| compound | symmetry | case | functional | remark | result |
|---|---|---|---|---|---|
| SnGeSe4 | P2/m | antimony dopant on a selenium site (Sb_Se) (next to 2 Ge and 1 Sn), substituted fraction x = 1/16 | r²SCAN | doubtful: it includes the strain energy of another functional's geometry | substitution energy 0.96 eV |
| GeBi2Se2Te2 | R3m | 2D sheet, 2 ML | rev-vdW-DF2 | - | mean distance to the nearest neighbour 2.944 Å; height between the outermost atoms 24.37 Å; mean spacing of the layers 13.64 Å |